Simulation summary

Zr₅As₂Te₄ (R3̄m) was studied in r²SCAN+rVV10, where its heat of formation equals -1.17 eV atom⁻¹.
Within DFT-r2SCAN, CeRu4P12 (Im-3) is found to have a volume per atom of 15.4 Å³ per atom.
Within DFT-r2SCAN, Mg₂ZnAs₂ (P3m1) is found to have a r2SCAN electronic dielectric constant of 10.82.
Zn₂AlO₂N (Cmc2₁) was studied in DFT-HSE06, where its computed lowest direct bandgap equals 3.31 eV.
CaV₂O₄ (Fddd) was studied in r²SCAN+U, where its heat of formation equals -2.73 eV atom⁻¹.
Within AFQMC on cohesion (with the RPA's size correction), BaPbO₂ (C2/c) is found to have an AFQMC cohesive energy of 4.721 eV atom⁻¹ and a fraction of the cohesive energy due to electron correlation of 48 %.
K₂CaBr₄ (Pbam) was studied in DFT-r2SCAN, where its shear modulus equals 8 GPa and its Young's modulus E equals 21 GPa.
ErHf₂Sn (Cmcm) was studied in DFT-r2SCAN (remark: 4f moments left out), where its net magnetic moment μ equals 0.00 μ_B/atom.
KNa₂FeO₃ (Pnma) was studied in DFT-HSE06, where its computed lowest direct bandgap equals 4.18 eV.
Within G₀W₀@r²SCAN, CaZrGeO₅ (P1̄) is found to have a computed difference between the direct and fundamental G0W0 band gaps without excitonic effects of 0.06 eV.
Within DFT-r2SCAN, the Cr₃Mn₃Ni₁₆Si₇(0001) surface (R3m) is found to have a surface energy of 2.06 J m⁻².
SrIn₂P₂ (P6₃/mmc) was studied in DFT-HSE06, where its K_HSE06 equals 57 GPa, its HSE06 shear modulus G equals 38 GPa and its Young's modulus calculated with HSE06 equals 94 GPa.
the MnPd₃Zn₁₂(112) surface (P4/mmm) was studied in DFT-r2SCAN, where its vacuum work function equals 4.45 eV.
Within r²SCAN+DMFT at 600 K with a fixed double counting, paramagnetic, Nb₃P (I4̄) is found to have a paramagnetic DMFT band gap of 0.0 eV, a mass enhancement m*/m from DFT+DMFT of 1.09, a Sommerfeld parameter γ per f.u. in dynamical mean-field theory (DMFT) of 6.6 mJ/(mol K²), a max. local √⟨m_z²⟩ (DMFT) of 1.72 μB and a maximum persistent local moment μ_loc (one Cartesian component, paramagnetic DMFT) of 0.08 μB. Experiment gives Nb3P (Ti3P type (tP32), P42/n) a band gap of 0 eV (a metal, no gap).
Mg₄SiS₆ (Cc) was studied in DFT-r2SCAN, where its net magnetic moment μ equals 0.00 μ_B/atom.
ZrTi₂N (C2/m) was studied in DFT-r2SCAN, where its ρ_calc equals 5.41 g/cm³, its decomposition energy ΔE_d (compound minus competing phases) equals 82 meV per atom, its cohesion energy equals 5.99 eV atom⁻¹ and its N(E_F) equals 0.81 per eV per atom.
Within DFT-r2SCAN, cubic MnZrF6 (Fm-3m) (remark: the magnetic order is undecided) is found to have a net magnetic moment μ of 0.62 μ_B/atom.
Within DFT-r2SCAN, Rb₂LiMnH₆ (P3̄m1) (remark: the magnetic order is undecided) is found to have a net magnetic moment μ of 0.20 μ_B/atom.
Hg₃In₂Se₆ (R3) was studied in DFT-HSE06, where its computed lowest direct bandgap equals 0.95 eV.
Within DFT-r2SCAN, Fe₂Ni₇ (P3̄1m) is found to have a ρ_calc of 8.91 g/cm³, a decomposition energy ΔE_d (compound minus competing phases) of 79 meV per atom, a cohesion energy of 4.69 eV atom⁻¹ and a N(E_F) of 0.78 per eV per atom.
Within DFT-r2SCAN, Zr₃Te₂ (I4/mmm) is found to have a relative mass taken up as H₂ in the first step of 0.19 %.
ScNi₂Si₂ (I4/mmm) was studied in DFT-r2SCAN, where its heat of formation equals -0.81 eV atom⁻¹.
Within DFT-r2SCAN, Ca₂ZnSn₃ (P6₃/mmc) is found to have a ρ_calc of 5.03 g/cm³, a decomposition energy ΔE_d (compound minus competing phases) of 32 meV per atom, a cohesion energy of 3.11 eV atom⁻¹ and a N(E_F) of 0.10 per eV per atom.
the Fe₂Co(101) surface (I4/mmm) was studied in DFT-r2SCAN, where its vacuum work function equals 3.99 eV.